Sr2InBi4 in P-4m2 was studied in r2SCAN+rVV10, where its volume per atom equals 35 Å³/atom.
Within r2SCAN+rVV10, La₈SiP₃Cl₄ in R-3m is found to have a volume per atom of 27 Å³/atom.
SrPdPt in Imma was studied in r2SCAN meta-GGA, where its volume per atom equals 20 Å³/atom.
CsRbGd₂O₄ in P-6m2 was studied in r2SCAN meta-GGA, where its volume per atom equals 18 Å³/atom.
Within r2SCAN meta-GGA, Ce₃PrPm₂N₆ in C2/m is found to have a volume per atom of 17 Å³/atom.
Within r2SCAN meta-GGA, RbLiThO₃ in Cmcm is found to have a volume per atom of 17 Å³/atom.
LiCu5I6 in P3m1 was studied in r2SCAN+rVV10, where its volume per atom equals 27 Å³/atom.
Zr₃Cu₂Ga₄ in C2/m was studied in r2SCAN meta-GGA, where its volume per atom equals 17 Å³/atom.
CeBi2NpO8 in P-1 was studied in r2SCAN meta-GGA, where its volume per atom equals 14 Å³/atom.
Within r2SCAN meta-GGA, Sc₂IrAgC in P4/mmm is found to have a volume per atom of 16 Å³/atom.
Within r2SCAN meta-GGA, ordered IrGa₀.₅Al₀.₅ in Fm-3m is found to have a volume per atom of 14 Å³/atom.
Within r2SCAN meta-GGA, Ba₃Eu₂Si₂N₆ in C2/c is found to have a volume per atom of 18 Å³/atom.
Nb₆CS₂ in P2₁/c was studied in r2SCAN meta-GGA, where its volume per atom equals 15 Å³/atom.
Within r2SCAN meta-GGA, MgCoRuSn in F-43m is found to have a volume per atom of 15 Å³/atom.
Within r2SCAN meta-GGA, LaPd₄Ga₂Al in R-3m is found to have a volume per atom of 18 Å³/atom.
Hg₂RuBr₈ in P-1 was studied in r2SCAN+rVV10, where its volume per atom equals 30 Å³/atom.
Within r2SCAN meta-GGA, Ba₂ReO₅(OH) in Cm is found to have a volume per atom of 15 Å³/atom.
Within r2SCAN meta-GGA, Mg₂CuAg in P4/mmm is found to have a volume per atom of 17 Å³/atom.
CaWON₂ in Pmc2₁ was studied in r2SCAN meta-GGA, where its volume per atom equals 13 Å³/atom.
K₂Ac₂Hf₃O₁₀ in I4/mmm was studied in r2SCAN meta-GGA, where its volume per atom equals 15 Å³/atom.
Within r2SCAN meta-GGA, La₅Zn₂Sn₅ in C2/m is found to have a volume per atom of 29 Å³/atom.
Li₂PdP₄O₁₂ in P-1 was studied in r2SCAN meta-GGA, where its volume per atom equals 12 Å³/atom.
Within r2SCAN meta-GGA, GdAgSi in P-62m is found to have a volume per atom of 20 Å³/atom.
Ba₂PuHfN₄ in P4mm was studied in r2SCAN meta-GGA, where its volume per atom equals 19 Å³/atom.